First-principles data

Crystal  System  Functional  Remark  Quadrupole coupling C_Q of ⁶⁷Zn [MHz]  Field-gradient asymmetry η
InGaZnO₄ quenched into the amorphous state at 3 K ps⁻¹  Zn atom (neighbours O at 1.96, 2.00, 2.06 and 2.22 Å; H at 1.74 Å; nearest metal In at 2.86 Å; 1.74 Å from the defect) at an O vacancy holding one H (charge -1; as H on metal; the missing O was bonded to 2 Ga and 1 Zn; nearest metals Zn at 1.4 Å, Ga at 1.4 Å, Ga at 2.0 Å, Zn at 3.4 Å and Zn at 3.7 Å)  DFT (r2SCAN)  such values missed their lab check; a learned potential made the glass; it may ionize in a larger cell; metals trap two of the electrons, and in HSE06 such forms are almost never as stable as charge +1  31.7  0.14